Task: estimate the r2SCAN+U result for CeU2O6 in P-3m1.
Answer: mass density 9.64 g/cc, decomposition energy ΔE_d (compound minus competing phases) 9 meV/atom and density of states at the Fermi energy 0.45 per eV per atom

Q: What does DFT-r2SCAN give for CaPtH6 in F-43m?
A: The mass density is 4.48 g/cc and the energy of cohesion is 3.20 eV atom⁻¹.

Task: estimate the DFT-r2SCAN result for CuGaO3 in R-3.
Answer: mass density 6.28 g/cc and energy of cohesion 4.33 eV atom⁻¹

Q: What does r2SCAN+U give for ZnFe4GaO8 in R3m?
A: The mass density is 5.39 g/cc and the decomposition energy ΔE_d (compound minus competing phases) is 36 meV/atom.

Q: What does r2SCAN+U+rVV10 give for RbFeCl4 in Cmcm?
A: The mass density is 2.91 g/cc.

Task: estimate the DFT-r2SCAN result for Ba2CaUO6 in Fm-3m.
Answer: mass density 6.54 g/cc, decomposition energy ΔE_d (compound minus competing phases) 27 meV/atom and energy of cohesion 6.23 eV atom⁻¹

Q: What does DFT-r2SCAN give for Sc6Ni16Ge7 in Fm-3m?
A: The mass density is 7.40 g/cc, the decomposition energy ΔE_d (compound minus competing phases) is -24 meV/atom, the energy of cohesion is 4.94 eV atom⁻¹ and the density of states at the Fermi energy is 0.66 per eV per atom.

Q: What does r2SCAN+rVV10 give for Ta8W3Re5Se2 in P4mm?
A: The mass density is 16.79 g/cc, the decomposition energy ΔE_d (compound minus competing phases) is 96 meV/atom, the energy of cohesion is 8.01 eV atom⁻¹ and the density of states at the Fermi energy is 0.48 per eV per atom.

Task: estimate the DFT-r2SCAN result for BaMn2Sb2 in I4/mmm.
Answer: mass density 5.79 g/cc, decomposition energy ΔE_d (compound minus competing phases) -98 meV/atom and energy of cohesion 3.47 eV atom⁻¹

Task: estimate the r2SCAN+rVV10 result for Na2SnSe3 in Imm2.
Answer: mass density 3.56 g/cc and energy of cohesion 3.16 eV atom⁻¹
When Na2SnSe3 (monoclinic) is measured, the density is 3.92 g/cm³ (experimental density).

Q: What does DFT-r2SCAN give for KRhPtSb2 in P4/nmm?
A: The mass density is 7.53 g/cc, the energy of cohesion is 3.90 eV atom⁻¹ and the density of states at the Fermi energy is 0.59 per eV per atom.

Q: What does r2SCAN+U+rVV10 give for RbVWCl6 in Cm?
A: The mass density is 3.40 g/cc.